Calculated properties

| compound | symmetry | case | theory | remark | result |
|---|---|---|---|---|---|
| the reaction CNH2* → NH2* + C* on Si-terminated Mo3Si(110) | - | - | harmonic transition-state theory on RPBE//rev-vdW-DF2 | - | log10 of the forward rate constant in s⁻¹ (200 °C) 2.2; log10 of the forward rate constant in s⁻¹ (300 °C) 4.2; log10 of the forward rate constant in s⁻¹ (400 °C) 5.6; log10 of the backward rate constant in s⁻¹ (300 °C, per site at unit coverages) 4.3 |
| a-Ga-Zn-O (cation ratio Ga:Zn = 2:1) | - | O atom (neighbours Ga at 1.83 Å (which has 4 O), Ga at 1.86 Å (3 O), Zn at 2.07 Å (4 O); 2.73 Å from the defect) at an O vacancy (charge +1; the missing O was bonded to 3 Ga; nearest metals Ga at 1.6 Å, Ga at 1.9 Å, Ga at 2.2 Å, Zn at 3.4 Å and Ga at 3.5 Å) | LAK on r2SCAN geometries | a learned potential made the glass; this form is never the stable one in HSE06 | net s spin on the atom (in its PAW sphere) 0.004 electrons; net p spin on the atom (in its PAW sphere) 0.057 electrons |
| HfZrO4 | Pc | W on Hf's site, net spin 2 μB at charge 0 and 3 μB at charge -1 | DD-r2SCAN | such values missed their lab check | vertical photoionization energy (electron release from charge -1) 2.69 eV |
| m-phase Hf₀.₅Zr₀.₅O₂ (P21/c) with a cerium content of 6.25% of all cations | - | clamped to the polar phase's (001) plane at +1% biaxial strain, in its own lowest orientation, one quasi-random Hf15Zr15Ce2O64 cell | GGA-PBEsol | not checked against measurements | shortest edge of the pseudocubic cell 5.112 Å; middle edge of the pseudocubic cell 5.255 Å; longest edge of the pseudocubic cell 5.313 Å |
| cubic TiN | Fm3̄m, no. 225 | under a constant hydrostatic pressure of 8 GPa, in tension along [111], other stresses relaxed, stress and strain counted from the hydrostatic state | r²SCAN | past the first instability in r2SCAN | transverse strain (along [1-10], at 20% tensile strain) -3.6 %; transverse strain (along [1-10], at 22.5% tensile strain) -3.8 %; transverse strain (along [1-10], at 25% tensile strain) -4.0 %; transverse strain (along [1-10], at 27.5% tensile strain) -4.2 %; transverse strain (along [1-10], at 30% tensile strain) -4.3 %; transverse strain (along [1-10], at 32.5% tensile strain) -4.4 % |
| substitutional Ir at the Ni site 4.2 Å below the Al/Ni-terminated NiAl(110) surface | - | - | BEEF-vdW on rescaled rev-vdW-DF2 geometries | the same calculation in rev-vdW-DF2 missed its lab check on pure metals | substitution energy (Ir taken from solid Ir, Ni returned to ferromagnetic solid Ni) -0.41 eV |
| gas-phase dissociation CF3CH=CF2⁻ → CF3CCF2⁻ + H | - | parent molecule: 1,1,3,3,3-pentafluoropropene | ωB97M-V//ωB97X-D3(BJ) | not checked against measurements | dissociation energy at 0 K 2.06 eV |
| gas-phase dissociation SnCl2(NMe2)2⁻ → SnCl2(NMe2) + NMe2⁻ | - | - | ωB97M-V//ωB97X-D3(BJ) | not checked against measurements | dissociation energy at 0 K 3.25 eV |
| MoO₂F on Mo(111) | - | - | r2SCAN+rVV10//rev-vdW-DF2 | the same calculation in rev-vdW-DF2 missed its lab check on binding energies | harmonic free energy of adsorption at 10 Pa (200 °C) -5.71 eV; harmonic free energy of adsorption at 10 Pa (300 °C) -5.40 eV; harmonic free energy of adsorption at 10 Pa (400 °C) -5.10 eV |
| a-In–Ga–Zn–O with cation ratio In:Ga:Zn = 2:2:1 | - | O atom (bonded to 1 In, 1 Ga and 1 Zn; 3.16 Å from the defect) at interstitial H (charge +1; as a hydroxyl; nearest metals Zn at 2.4 Å, Zn at 2.4 Å, In at 2.7 Å, In at 3.4 Å and Ga at 3.5 Å) | HSE06 on r2SCAN geometries | such values missed their lab check; a learned potential made the glass | quadrupole coupling C_Q of ¹⁷O 6.17 MHz |
| amorphous SiO₂ with 4.1 OH/nm² | - | reaction CHO2* + H2 → HCOOH + H* at a full inhibitor layer of HCOOH (bound by HCOOH + OH* → CHO2* + H2O; 4.1 per nm²), 1.45 nm² cell, gas at 10 Pa | transition-state theory on rev-vdW-DF2//r2SCAN+rVV10 | r2SCAN+rVV10 missed its lab check on layers' densities and losses; one patch of a glass that a learned potential made; the loss may only thin the layer; the slab has a lower form | log10 of the net rate per site in s⁻¹, ignoring competing reactions (150 °C) -11.8; log10 of the net rate per site in s⁻¹, ignoring competing reactions (250 °C) -9.2; log10 of the net rate per site in s⁻¹, ignoring competing reactions (350 °C) -7.5; log10 of the net rate per site in s⁻¹, ignoring competing reactions (450 °C) -6.2 |
| F_O in amorphous In-Ga-Zn-O (In:Ga:Zn = 2:1:3) | - | at an O site originally bonded to Zn at 1.88 Å, Zn at 1.92 Å, In at 2.04 Å | r²SCAN | a learned potential made the glass; not checked against measurements; one site in one model; in a larger cell the conduction band may take its electrons | transition level below conduction band (+1/-1) -0.88 eV |